Computed values

Task: estimate the HSE06 result for tetragonal Mg$_3$Zn$_2$S$_5$ [I-4m2].
Answer: calculated E$_g$ 3.9 eV

Q: What does PBEsol give for orthorhombic Cu$_2$SiS$_3$ [Imm2] (under biaxial strain of -1.5% in the (010) plane)?
A: The strain-induced change in total energy is 4.063 meV per atom and the average in-plane stress (tensile positive) is -2.571 GPa.